{"compound": "dried amorphous SiO2, with strained, exposed Si and 1.4 free OH per nm²", "system": "surface O atom (bonded to 2 Si, and to Al of the adsorbate; 0.6 Å below the adsorbate-free surface's top heavy atom) beside intact adsorbed AlMe2Cl, coverage 0.69 per nm²", "method": "r2SCAN on r2SCAN+rVV10 geometries", "remark": "one small patch, and a learned potential made the glass; the surface is metastable, as it has a lower form; at best metastable, as a reacted form is lower", "Bader charge on O in the ground state [e]": -1.64, "final-state partial charge on O from Bader analysis, including the charge of the core hole [e]": -0.96}
{"compound": "clean m-HfO₂(1̄11)", "system": "O atom (bonded to C, and to Hf of the surface; accepting an H bond from O) of intact adsorbed acetylacetone (enol), surface concentration Γ = 0.76 nm⁻²", "method": "r2SCAN on r2SCAN+rVV10 geometries", "remark": "at best metastable, as a reacted form is lower", "Bader charge on O in the ground state [e]": -1.26, "final-state partial charge on O from Bader analysis, including the charge of the core hole [e]": -0.74, "number of electrons gained by the adsorbate on core-hole formation from Bader analysis, which overestimates the charge transfer": 0.25}
{"compound": "α-aluminum(III) oxide", "space_group": "R3̄c, no. 167", "system": "complex formed by Al-site Mg and the O vacancy (Mg_Al–V_O), charge state -1", "method": "r2SCAN", "remark": "the vacancy's electrons may be shared out unevenly", "Bader charge of one O atom 3.4 Å from the defect center [e]": -1.70}